Computed values

| Crystal | Method | Remark | Result |
|---|---|---|---|
| BaSe(100) [Fm-3m] on a CsPbF3(100) [Pm-3m] substrate | r2SCAN+rVV10 | - | work of separation 0.659 J/m²; shortest distance across 2.70 Å; interface dipole 1.63 eV |
| Cu(111) [Fm-3m] on a TaN(100) [Fm-3m] substrate | r2SCAN+rVV10 | - | work of separation 2.21 J/m²; shortest distance across 2.58 Å; contact potential 1.69 eV |
| CsCl(110) [Pm-3m] on a CsGeI3(11-20) [R3m] substrate | r2SCAN+rVV10 | - | work of separation 0.138 J/m²; shortest distance across 3.53 Å; interface dipole -0.196 eV |
| MoP(10-10) [P-6m2] on a SnO2(100) [P42/mnm] substrate | r2SCAN+rVV10 | this method failed a lab check: work of separation | work of separation 1.26 J/m² |
| Li(100) [Im-3m] on a ScRh3(100) [Pm-3m] substrate | r2SCAN+rVV10 | - | work of separation 3.01 J/m²; shortest distance across 2.53 Å; contact potential -1.84 eV |
| YGa2(10-11) [P6/mmm] on a CdGeAs2(110) [I-42d] substrate | r2SCAN+rVV10 | this method failed a lab check: work of separation | work of separation 1.51 J/m² |
| NaCl(100) [Fm-3m] on a MgAs4(100) [P41212] substrate, fit 3 | r2SCAN+rVV10 | - | work of separation 0.213 J/m²; shortest distance across 2.52 Å; interface dipole -0.476 eV |
| Fm-3m KCl(110) on Imma Zn2SnO4(100) [spinel (110)], fit 2 | r2SCAN+rVV10 | - | work of separation 1.08 J/m²; shortest distance across 2.30 Å; interface dipole -1.46 eV |